Computed values

1. reaction Mo(EtCp)* + H* → Mo* + EtCpH* on Mo(110), EtCpH: 1-ethylcyclopentadiene: RPBE//rev-vdW-DF2 (remark: the saddle is only one stage's, and another may be higher; DFT didn't follow the whole path) E_act vs. separately adsorbed reactants 1.70 eV
2. Cl-adsorbed InP(110) (θ = 5.4 Cl/nm², initially adsorbate-free surface), reaction 1/2 Cl2(g) → Cl(surface), simulation cell with a 1.47 nm² cross-section parallel to the surface: r²SCAN+rVV10 (remark: this method missed its lab check on metals; a rebuilt layer, which a real surface needn't reach) avg. reaction energy, zero to current coverage -1.98 eV, average reaction energy from 4.1 per nm² to this coverage -1.83 eV
3. 4H-SiC (P63mc), interstitial Fe, net spin 0 μB at charge +2 and 1 μB at charge +1, in a metastable form at charge +1: HISS (remark: a lower electronic state was found; such values missed their lab check) vertical PL energy, conduction band electron captured by the defect at q = +2 1.84 eV, vertical photoionization energy for electron emission from charge state +1 2.76 eV, E_em^vert (h⁺ capture, initial q = +1) 0.92 eV, vertical photoionisation energy for hole release from charge state +2 1.84 eV
4. *Al(CH3CH(CH2)CH3)2 + *RhCl3 → *Al(CH3CH(CH2)CH3)2Cl + *RhCl2 step over the Al–Rh-terminated RhAl (110) facet: rev-vdW-DF2 (remark: this method missed its lab check) E_act vs. separately adsorbed reactants 0.67 eV
5. one Se atom on free-standing monolayer h-BN with a single B vacancy, at the transition state for passing through: r²SCAN+rVV10 distance d from the membrane midplane 0.07 Å, Bader net charge Q_Se 0.82 e, magnetic moment in the PAW sphere of Se 0.07 μB, distance from the guest Se to the nearest N atom in the sheet 1.80 Å, maximum displacement d_max of any atom in the sheet 1.39 Å, substrate deformation energy 1.46 eV
6. amorphous InGaZnO4 film surface with an areal OH density of 6.9/nm², reaction O-[C3H9Si]* + Hf(NMe2)4 → O-Hf(NMe2)3* + [C3H9Si]NMe2 (Hf(NMe2)4 = tetrakis(dimethylamido)hafnium) at a full inhibitor layer of (dimethylamino)trimethylsilane (bound by SiMe3(NMe2) + H* → SiC3H9* + C2H7N; 3.4 per nm²), cell footprint 1.16 nm²: HSE06-D3(BJ)//r²SCAN+rVV10 (remark: not checked against measurements; one patch of a glass that a learned potential made; the slab has a lower form) reaction energy to the adsorbed products, relative to the separated reactants 1.70 eV, ΔE_r for non-interacting reactants going to non-interacting products 0.32 eV
7. amorphous Al2O3 with 7.2 OH per nm², reaction [C4H10O3P]* + Mo(CO)6 → [C4H10O3P]Mo(CO)5* + CO at a full inhibitor layer of butylphosphonic acid (bound by BuPO3H2 + OH* → PC4H10O3* + H2O; 5.4 per nm²), 1.11 nm² cell, gas at 10 Pa: transition-state theory on HSE06-D3(BJ)//r²SCAN+rVV10 (remark: not checked against measurements; a higher saddle may lie on the way; from a constrained structure, not a true saddle; one patch of a glass that a learned potential made; the constraint may raise the top; the reference layer relaxed to a lower form; the slab has a lower form; with estimated vibrations) Arrhenius activation energy at 250 °C, relative to the adsorbed state 2.56 eV, log10 of the rate constant from the adsorbed state in s⁻¹ at 250 °C -12.4, base-10 logarithm of the reactive sticking coefficient, 250 °C -25.3
8. monocation [SrF(H2O)7]⁺ in water solution, square antiprismatic, singlet: ωB97M-V/SMD//B3LYP-D4 with 12 explicit outer waters net intrinsic atomic orbital charge of the outer-sphere water molecules 0.17 e
9. adsorbed Ir monomer on Ti(0001) stretched biaxially by 3%: transition-state theory on r²SCAN+rVV10 with PBEsol's prefactor (remark: not checked against measurements) surface-diffusion hop rate per path, lowest-barrier direction, 25 °C 1.1e+09 s⁻¹, surface-diffusion hop rate per path, lowest-barrier direction, 100 °C 5.2e+09 s⁻¹, surface-diffusion hop rate per path, lowest-barrier direction, 250 °C 3e+10 s⁻¹, surface-diffusion hop rate per path, lowest-barrier direction, 400 °C 8e+10 s⁻¹
10. second intermediate minimum on the reaction path for Si–N bond rupture by H2O with H3PO4 assistance in the water-solvated SiN_x model cluster Si(NHSiH3)(NH2)2-NH2, 3 further explicit waters, etchant at 1 mol/L, associative path; at this point: adduct: B3LYP-D4/C-PCM Si(central)–N(leaving) bond length 1.960 Å, d(Si–O) of the new bond 1.672 Å, ∠(new ligand–central atom–leaving group) 92 degrees
11. amorphous In-Ga-Zn oxide (In:Ga:Zn = 1:1:4), 14 non-hydroxyl O atoms (those within 4 Å of the defect) at interstitial H (charge +1; as a hydroxyl; nearest metals Zn at 2.3 Å, Ga at 2.4 Å, Ga at 2.7 Å, Zn at 2.8 Å and Zn at 3.2 Å): r²SCAN (remark: not checked against measurements; a learned potential made the glass; includes a lasting rearrangement of the glass; without the cell's charged background, about 0.2 eV higher per unit of positive charge) mean O 1s ΔBE (initial state, same atoms, defective minus defect-free) 0.05 eV
12. [MoO3(C2O4)]²⁻ dissolved in water, distorted trigonal bipyramidal, singlet, ligand bound by 2 carboxyl O; ligand, in any protonation state: oxalate: B3LYP-D4/C-PCM with no outer waters zero-point energy correction 92.0 kJ mol⁻¹, coordination number of molybdenum 5
13. wurtzite AlN with Ca on 8.33% of the cation sites and Hf on 8.33% of the cation sites, (0001) film at +3% biaxial strain, one quasi-random Al40Ca4Hf4N48 cell, single domain: r²SCAN+rVV10 (remark: not checked against measurements) piezoelectric tensor element e33 2.52 C/m², piezoelectric tensor element e31 -0.50 C/m², piezoelectric tensor element e15 -0.14 C/m², e31,f piezoelectric coefficient of a substrate-clamped film -1.79 C/m²
14. S in place of Ru at the Σ = 9 (221) symmetric tilt grain boundary (tilt axis [1-10]) in CsCl-type RuAl, solute coverage of one atom per 0.80 nm²: GGA-PBEsol (remark: not checked against measurements) effect of solute on work of separation, per solute atom, Rice-Wang (positive = cohesion-enhancing, negative = embrittling), ground-state solute site on either fracture surface -2.94 eV
15. gas-phase ion-pair formation e⁻ + SiH2(py) → SiH2⁻ + pyridine⁺ + e⁻, py: pyridine: B2GP-PLYP-D3(BJ)//ωB97X-D3(BJ) (remark: not checked against measurements) thermochemical threshold at 0 K 9.43 eV
16. single Ru impurity atom in amorphous BN with sp² bonding, in charge state +1, E_F = (E_VBM + E_CBM)/2, averaged over the most favourable site per cell: PBEsol on r²SCAN geometries (remark: not checked against measurements; the glass is a bond-switching model; the glass settled further in some cells) formation energy in the Ru-rich limit (bulk Ru reference) 2.69 eV, incorporation energy relative to an isolated Ru atom -5.08 eV
17. initially clean AlN(10-10) with 6.5 adsorbed HBr molecules per nm², simulation cell with a 0.93 nm² cross-section parallel to the surface: r²SCAN+rVV10 (remark: from a provisional projection) average N-Al back-bond ICOHP before surface modification (bonds that stay intact, surface N that receives 1 added H) -6.81 eV, mean ICOHP of the intact N–Al back bonds after modification, for surface N bonded to 1 added H -5.55 eV
18. pristine Si(100) in the p(2×2) asymmetric-dimer structure, one impact of a neutral 25 eV Ar atom, incident along the normal, on a line that passes 1.31 Å from Si 0.7 Å below the top and 0.90 Å from Si 1.4 Å below the top, slab at 0 K, depths below the host's highest atom, negative above it: r²SCAN molecular dynamics (remark: one trajectory, not a mean) kinetic energy of the target slab 393 fs into the simulation 7.32 eV
19. WF6 on an otherwise clean Al(111) surface, non-dissociative adsorption, θ = 0.91 nm⁻²: r²SCAN+rVV10 (remark: this method missed its lab check; partly dissociated, with a bond stretched by over 18%; at best metastable, as a reacted form is lower in r2SCAN+rVV10) E_slab+ads − E_slab − E_ads,free -1.38 eV
20. elementary step SiHBr2* → SiBr2* + H* on the Si-terminated (210) surface of TiSi (cell with b < c < a): rev-vdW-DF2 (remark: not checked against measurements) reaction energy E_rxn, non-interacting separate adsorbates 0.06 eV
21. the reaction SiFI2* → SiI2* + F* on Si-terminated MnP-type RhSi(011) (axes b < a < c): optB88-vdW//rev-vdW-DF2 (remark: the same calculation in rev-vdW-DF2 missed its lab check; a lower path, on which other bonds change too, may exist) E_a from the adsorbed reactant 0.55 eV
22. pair of neutral Hg and Tl atoms in vacuum, lowest electronic state found, classical scattering, repulsive part of the potential, vs. center-of-mass energy: scalar-relativistic Hartree-Fock (remark: not checked against measurements) diffusion cross section at 100 eV 6.35 Å², diffusion cross section at 300 eV 4.21 Å², diffusion cross section at 1000 eV 2.46 Å², diffusion cross section at 3000 eV 1.41 Å²
23. amorphous oxide of Ga and Zn in the atomic ratio 1:2, Ga atom (with a share of the trapped electrons; neighbours O at 1.89, 1.89 and 1.98 Å; nearest metal Zn at 2.38 Å; 2.68 Å from the defect) at interstitial H (charge -1; as a hydroxyl; nearest metals Ga at 2.3 Å, Zn at 2.4 Å, Ga at 2.7 Å, Ga at 2.8 Å and Zn at 2.9 Å): r²SCAN (remark: not checked against measurements; a learned potential made the glass; metals trap two of the electrons, and in HSE06 such forms are almost never as stable as charge +1; without the cell's charged background, about 0.2 eV higher per unit of positive charge; with the core hole its sign may differ) initial-state Ga 1s core-level shift (CLS) from the mean Ga binding energy in the defect-free film -0.52 eV, Ga 1s BE shift (initial state only, same atom, defective minus pristine) -0.78 eV
24. NH2/OH/NH-terminated amorphous Si2N2O (1.7, 3.4 and 3.4 groups/nm², respectively), reaction O-[C3H9Si]* + HfCl4 → O-HfCl3* + [C3H9Si]Cl at a full inhibitor layer of (dimethylamino)trimethylsilane (bound by SiMe3(NMe2) + H* → SiC3H9* + C2H7N; 2.5 per nm²), cell footprint 1.18 nm²: optB88-vdW//r²SCAN+rVV10 (remark: not checked against measurements; its edge-sharing tetrahedra may be unusually reactive; one patch of a glass that a learned potential made; the slab has a lower form) E_TS relative to the separated reactants 1.36 eV, reaction barrier from the adsorbed state 1.92 eV, reaction energy to the adsorbed products, relative to the separated reactants 0.22 eV, ΔE_r for non-interacting reactants going to non-interacting products 0.94 eV
25. zinc-blende AlP, boron substitutional on phosphorus: HSE nearest-neighbour B–Al distance, charge state 0 2.17 Å, off-centre displacement of the B atom at charge 0 0.09 Å, nearest-neighbour B–Al distance, charge state -1 2.11 Å, off-centre displacement of the B atom at charge -1 0.08 Å, nearest-neighbour B–Al distance, charge state -2 2.06 Å, off-centre displacement of the B atom at charge -2 0.02 Å
26. the reaction Ru(cyclo[C(CH2CH2)CHCHCHCH])* → Ru* + cyclo[C(CH2CH2)CHCHCHCH]* on Ru(10-11): RPBE//rev-vdW-DF2 (remark: this method puts whole depositions too far uphill) reaction energy E_rxn, non-interacting separate adsorbates 0.38 eV
27. product complex (PC) for the ligand exchange Ti(CH3)Cl3(g) + AlH3(g) → TiHCl3(g) + AlH2(CH3)(g), spin multiplicity 1: PW6B95-D3(BJ)//ωB97X-D3(BJ) (remark: not checked against measurements) relative enthalpy at 298 K (vs. separated reactants) -97.7 kJ mol⁻¹
28. bare (100)-oriented TiN surface, ordered monolayer of the amine C6H7N (R-NH2 → RNH2*, R = phenyl), molecular coverage 4.48 nm⁻², 2 per periodic cell: rev-vdW-DF2 (remark: this kind of calculation missed its lab check; such tilts were far too large) mean tilt angle θ of the tails relative to the surface normal 33.5 degrees
29. O2/HfN(100) with mixed Hf/N termination: rev-vdW-DF2 (remark: the program warned about an electronic state) zero-point energy change on adsorption (ΔZPE) 0.05 eV, Bader net charge Q_ads -1.25 e, ΔWF on adsorption, 1.03 nm² per adsorbate 0.73 eV, highest harmonic wavenumber of the adsorbate 827 cm-1
30. entrance-channel complex of the gas-phase InF3 + SiH3N(CH3)2 → In(N(CH3)2)F2 + SiH3F exchange reaction, spin multiplicity 1: PW6B95-D3(BJ)//ωB97X-D3(BJ) (remark: not checked against measurements) relative enthalpy at 298 K (vs. separated reactants) -131.2 kJ mol⁻¹
31. HfO2 in the tetragonal P42/nmc structure with Sm replacing 18.8% of the cations, charge-balanced by vacancies on 4.69% of the O sites, cell and ions relaxed to zero stress, single Hf26Sm6O61 SQS cell: GGA-PBEsol (remark: the same calculation in r2SCAN+rVV10 missed its lab check; the tetragonal cell is distorted, and is tetragonal only on average; the cell is held, and may deform if free; nearer to cubic than to tetragonal) average clamped static dielectric constant 32.0, lowest principal clamped static permittivity ε^S 26.4, intermediate principal static dielectric constant at constant strain 31.6, largest principal static dielectric constant at fixed strain 37.9
32. (10-10) slab in vacuum with 4 cation layers cleaved from bulk wurtzite ZnO (space group P6_3mc), without adsorbed species: r²SCAN+rVV10 (remark: not checked against measurements) average net cation charge from Bader analysis in cation layer 1 from the surface, mean of both surfaces 1.24 e, average net cation charge from Bader analysis in cation layer 2 from the surface, mean of both surfaces 1.26 e